ScNiIn5 (P4/mmm); r2SCAN meta-GGA; unscreened Drude ħω_p 5.14 eV; smallest eigenvalue of the unscreened plasma frequency tensor 3.93 eV; lowest-energy plasmon 12.28 eV; localized surface plasmon resonance quality factor −ε1/ε2 at 633 nm 0.12; percentage of solar radiation absorbed by an opaque slab 36 %; daylight transmittance of a 10 nm film 15 %
La4Ag3 (I4/mmm); r2SCAN meta-GGA; DOS at the Fermi level 0.80 per eV per atom
NaLi2CuF6 (R3); r²SCAN shifted to the HSE06 gap; direct optical absorption onset E_onset at 1 μm⁻¹ 4.46 eV; calculated E_onset − Eg 0.23 eV; direct optical absorption onset E_onset at 10 μm⁻¹ 4.59 eV; direct contribution to the absorption coefficient at 589 nm 0.00 per μm; limiting efficiency of a 0.5-micrometre-thick solar cell based on the direct absorption spectrum 0.0 %
Cs2AgPuBr6 (C2/m); r²SCAN+U; energy above the hull (EAH) 0.0 meV per atom; mass density 4.94 g/cm^3
La2PdAl4Ge2 (I4/mmm); r2SCAN meta-GGA; abs. cross section per particle volume (small sphere in water, 400–700 nm) 11 μm²/μm³; abs. cross section per particle volume (small sphere in water, 700–1350 nm) 5.8 μm²/μm³
Au(SeO3)Cl (P-1); r2SCAN meta-GGA; bandgap (r2SCAN, SOC not included) 1.71 eV
Sc8Se3S4 (C2/m); r2SCAN meta-GGA; n(Sc 3d) per atom summed over filled states 2.0; centroid of the occupied Sc 3d PDOS (EF = 0) -3.09 eV; n(Se 4p) per atom summed over filled states 4.7; centroid of the occupied Se 4p PDOS (EF = 0) -5.26 eV; n(S 3p) per atom summed over filled states 4.7; centroid of the occupied S 3p PDOS (EF = 0) -5.69 eV
La3Fe2Al3 (C2/m); r2SCAN meta-GGA; Fe–Al nearest-neighbor distance 2.49 Å; Fe–Fe nearest-neighbor distance 2.49 Å; La–Fe nearest-neighbor distance 2.75 Å; La–Al nearest-neighbor distance 3.21 Å